## Y4ScTe5 (I4/m, No. 87)
r2SCAN+rVV10 results
interband ε_2 at 0.5 eV: 27
interband ε_2 at 0.75 eV: 9.3
interband ε_2 at 1 eV: 5.3
interband ε_2 at 1.25 eV: 4.1
interband ε_2 at 1.5 eV: 3.6
interband ε_2 at 2 eV: 2.8

## La4InGa3 (R-3m)
r2SCAN results
EFG tensor eigenvalue V_zz for In: -0.74 ×10²¹ V/m²
In quadrupolar asymmetry parameter η_Q: 0.00
magnitude of e²qQ/h at the In site: 13.8 MHz
highest ν_NQR(In): 2.29 MHz

## PtAu4Zn5 (P4/mmm, No. 123)
r2SCAN results
Pt 5d PDOS at E_F (states/eV/Pt atom): 0.36
Au 5d PDOS at E_F (states/eV/Au atom): 0.057
Zn 3d PDOS at E_F (states/eV/Zn atom): 0.005

## ScPd4Zn5 (P4/mmm)
r2SCAN results
atomic volume: 14.8 Å³ per atom

## YSc3Zn8 (P3m1, No. 156)
r2SCAN results
K_0: 87 GPa

## TiNi6Zn5 (P2/m)
r2SCAN results
atomic volume: 11.8 Å³ per atom

## Rb2Ba2UO6 (C2/m, No. 12)
r2SCAN shifted to the HSE06 gap results
direct absorption onset at α = 1 μm⁻¹: 4.74 eV
theoretical absorption onset relative to the band gap: 0.61 eV
direct absorption onset at α = 10 μm⁻¹: 5.13 eV
direct-transition absorption coefficient α(589 nm): 0.00 per μm
ideal solar conversion efficiency of a 0.5 micron thick PV cell without phonon-assisted absorption: 0.0 %

## K2SrGeCl6 (R3)
r2SCAN+rVV10 shifted to the HSE06 gap results
n_o(589 nm): 1.81
n (E ∥ c, λ = 589 nm): 1.79

## Cu2HgSiTe2S2 (C2, No. 5)
HSE06 results
theoretical band gap E_g: 1.01 eV

## SrGeP (P4/nmm)
r2SCAN+rVV10 results
density of electronic states at ε_F: 0.30 per eV per atom

## Na2AcPuO6 (P2_1/c, No. 14)
r2SCAN results
absolute local spin moment on Pu including SOC: 1.08 Bohr magnetons

## SrNi2S3 (P41212)
r2SCAN results
m_h* (ab plane): 1.8 m0
hole effective mass along [001]: 1.9 m0

## Ca2PtIn (Amm2, No. 38)
r2SCAN results
formation energy per atom: -0.72 eV/atom

## Mg30SnVO32 (P4/mmm, No. 123)
r2SCAN+U results
effective density of states at the valence band edge at 300 K: 1.4e+20 per cm³
valence-band separation E_v1 − E_v2 within the VBM spin channel: 0.31 eV
energy separation between the spin-up and spin-down valence-band maxima: 0.10 eV

## RbKCu2F8 (I-4)
r2SCAN results
Bader volume averaged over Rb sites: 25.6 Å3
Bader volume averaged over K sites: 19.3 Å3
Bader volume averaged over Cu sites: 9.4 Å3
Bader volume averaged over F sites: 14.3 Å3

## Y2ZnPdO6 (P21/c)
r2SCAN results
number of electrons in occupied 4d states per Y atom: 1.2
Y 4d-band center vs. VBM (occupied states): -3.17 eV
number of electrons in occupied 3d states per Zn atom: 9.9
Zn 3d-band center vs. VBM (occupied states): -4.80 eV
number of electrons in occupied 4d states per Pd atom: 7.9
Pd 4d-band center vs. VBM (occupied states): -3.68 eV

## HfCr2Al4 (I4/mmm, No. 139)
r2SCAN results
interband ε_2 at 0.5 eV: 60
interband ε_2 at 0.75 eV: 39
interband ε_2 at 1 eV: 29
interband ε_2 at 1.25 eV: 25
interband ε_2 at 1.5 eV: 28
interband ε_2 at 2 eV: 23

## YSn (Pnma, No. 62)
r2SCAN results
plasma frequency ω_p: 3.42 eV
rms Fermi velocity ⟨v_F²⟩^(1/2): 5.32 ×10⁵ m/s
ρ_0λ product: 22.7 ×10⁻¹⁶ Ω m²
lowest plasma frequency ω_p: 1.97 eV
largest principal plasma frequency: 5.06 eV
electrical resistivity times electron mean free path (ρ·λ) for transport along the best axis: 10.3 ×10⁻¹⁶ Ω m²

## Sr4Cu2Mn3O8Se2 (I4/mmm)
r2SCAN results
theoretical band gap E_g: 0.00 eV

## Ag2NiCl4 (Cmmm, No. 65)
HSE06 results
max abs(m) in Ni atomic spheres: 1.70 Bohr magnetons

## La4PdGa3 (Pmm2)
r2SCAN results
44 component of the elastic stiffness tensor in Voigt notation: 10.9 GPa
55 component of the elastic stiffness tensor in Voigt notation: 12.3 GPa
66 component of the elastic stiffness tensor in Voigt notation: 33.5 GPa

## YAgAuZn (F-43m, No. 216)
r2SCAN results
reflectance at 450 nm: 31 %
reflectance at 550 nm: 65 %
reflectance at 633 nm: 76 %
reflectance at 650 nm: 77 %

## Sr3InGe3 (C2/m, No. 12)
r2SCAN results
Bader volume averaged over Sr sites: 21.5 Å3
Bader volume averaged over In sites: 27.7 Å3
Bader volume averaged over Ge sites: 35.1 Å3

## CeHgSbO (P4/nmm, No. 129)
r2SCAN results
magnetic moment per atom: 0.25 μB per atom